Calculated properties

Compound	Symmetry	Method	Calculated energy gap [eV]
AgTeS	#198	r2SCAN+rVV10	0.00
Zn2TiSnN4	Pmn21	DD-r2SCANH with spin-orbit coupling	3.38